Simulation summary

bare Ru(0001), ordered monolayer of the amine C6H7N (R-NH2 → RNH2*, R = phenyl), 3.17 molecules per nm², 1 per cell by r2SCAN+rVV10 on rev-vdW-DF2 geometries (remark: this kind of calculation missed its lab check; such changes were mostly too negative) => WF shift vs. uncoated substrate -2.09 eV
the aqueous cleavage of the Ge-H bond of GeH2(GeH3)-H (a cluster model of germanium) by OH⁻, 3 further explicit waters, etchant at 1 mol/L, direct path with no adduct by LC-ωPBE-D3(BJ)/SMD//B3LYP-D4 (remark: this method missed its lab check; no saddle was found, so a constrained structure stands in for it) => Gibbs energy of the first transition state relative to the separated reactants (Ge-O forms, Ge-H breaks and H transfer, 25 °C) 132.3 kJ/mol